{"compound": "α-quartz SiO2", "space_group": "P3221", "system": "Cu on Si's site, charge 0, spin 3/2, about C2 symmetry, nucleus: Cu with 4 O at 1.78 to 1.79 Å, part of the defect and with the most spin", "method": "DD-PBE0 on HSE06 geometries", "remark": "transition-metal guests' couplings missed their lab check; much of the isotropic part may be the PAW potential's error; the orbital term is left out, and may be large", "⁶³Cu isotropic hyperfine constant [MHz]": -373}